DFT results

compound; space group; case; functional; root mean square deviation (RMSD) of atomic positions from the lattice sites [Å]; ε₁,max over all cells, relative to the perfect crystal at equal volume, ±2 points [%]
tantalum; Im-3m, cubic; randomly distributed substitutional I on Ta sites, c = 6.0/100 per lattice site; GGA-PBEsol; 0.07; 0.3